First-principles data

Zirconium-site scandium (Sc_Zr) (12-fold site) in tetragonal Zr₅Te₄ (space group I4/m) (substituted fraction x = 1/15) was studied in HSE06 (remark: doubtful: it includes the strain energy of another functional's geometry), where its substitution energy E_sub equals 0.30 eV. Within HSE06, H substituting for N (next to 2 W and 3 Zr) in ZrWN2 (space group P-6m2) (1 in 16) is found to have a DOS within ~0.4 eV of E_F of 0.269 states/eV per atom. BaSe2S (space group P-421m) was studied in HSE06, where its formation enthalpy equals -1.14 eV atom⁻¹. Within r2SCAN+D3(BJ)-ATM, the (0 1 0) surface of orthorhombic Ta₅Pt (space group Cmmm) (slab thickness = 6.7 Å) is found to have a computed band-gap energy of 0.00 eV. A (001) film of CrRh2 (about 11 Å thick, with W for the outermost Cr) was studied in r2SCAN, where its work function Φ equals 5.04 eV. Within HSE12s, the (1 1 0) surface of tetragonal Pd₂AuCu₃ (space group P4/mmm) (slab thickness = 4.3 Å) is found to have a work function Φ of 4.94 eV. A (110)-oriented film of MgSc₃Ir₂ (film thickness ~9 Å, plane indexed on the ordered lattice, Pt replacing the outermost Ir atoms) was studied in LDA, where its work function Φ equals 3.24 eV. Within LDA, silicon-site antimony (Sb_Si) (6-fold site) in trigonal Zr₂Ni₁₂Si₇ (space group P-3) (substituted fraction x = 1/14) is found to have a DOS within ~0.4 eV of E_F of 0.553 states/eV per atom. Sulfur-site selenium (Se_S) (5-fold site) in monoclinic ordered Sn₀.₂₅Ge₀.₇₅S₀.₅Te₀.₅ (space group Pm) (substituted fraction x = 1/8) was studied in HSE06, where its substitution energy E_sub equals -0.06 eV. Within rVV10, orthorhombic HfNiBi (space group Pmma) (remark: doubtful: the average over energy may be far from the value at the Fermi level itself, and can even change the other way) is found to have a DOS within ~0.4 eV of E_F of 0.635 states/eV per atom. Within r2SCAN, the (10-11) surface of rhombohedral Pt₃Ag₂ (space group R-3m) (slab thickness = 7.2 Å) is found to have a specific surface energy of 1.67 J/m2. Within r2SCAN+SOC, rhombohedral NaUO₄ (space group R-3m) is found to have a DOS within ~0.4 eV of E_F of 0.266 states/eV per atom. triclinic ordered Cu₂HgGeTe₃.₅S₀.₅ (space group P1) was studied in PET-OMAD-S+D3(BJ) (machine-learned potential), where its bulk modulus B equals 59 GPa. The (001) surface of NaAlSe2 (space group C2/m) (16.9 Å film) was studied in TM, where its computed lowest direct bandgap equals 2.938 eV. Within r2SCAN, the (0 1 0) surface of monoclinic Ca₃Zn₂Si₄ (space group C2/m) (slab thickness = 8.2 Å) is found to have a work function Φ of 3.53 eV. tetragonal CuIn (space group I4/m) was studied in PBEsol, where its volume equals 18.5 A^3/atom. The (001) surface of Tl2ReCl2Br4 (space group C2/m) (17.7 Å film) was studied in HSE06 (remark: not the ground state), where its mean distance to the closest neighbouring atom equals 2.658 Å, its separation of the film's two opposite outermost atomic planes equals 14.98 Å and its separation of the closest pair of atoms equals 2.329 Å. tetragonal Ta₅Fe (space group P4/mmm) was studied in r2SCAN, where its net spin moment equals 0.09 Bohr magnetons per atom. orthorhombic AuSnInSe₃ (space group Cmcm) was studied in HSE06, where its volume equals 26.1 A^3/atom. Cs3K3H4F2 (space group C2) was studied in PBEsol (remark: doubtful: the cell and its end members may not have kept one structure), where its formation energy referenced to the Immm phases of K₃H₂F and Cs₃H₂F equals 19.48 meV per atom. Vanadium-site yttrium (Y_V) in rhombohedral Ba₃V₂O₈ (space group R-3m) (substituted fraction x = 1/4) was studied in PBEsol, where its substitution energy E_sub equals 3.86 eV. Within PBEsol, a neutral missing silicon atom (v_Si) (next to 2 Ni, 2 Pt and 6 Ti) in orthorhombic Ti₃Pt₂NiSi₃ (space group Imm2) (36-atom cell, μ_i = μ_i(pure element)) is found to have a ΔE_f of 4.68 eV. Within WC, Sn substituting for Ge in Sr2Cu3Ga4Ge (space group P-4m2) (1 in 4) is found to have a DOS within ~0.4 eV of E_F of 0.387 states/eV per atom. The (1 0 0) surface of monoclinic Au₃InSbBi (space group P2₁/m) (slab thickness = 14.8 Å) was studied in HSE06, where its DOS within ~0.2 eV of E_F equals 0.340 states/eV per atom.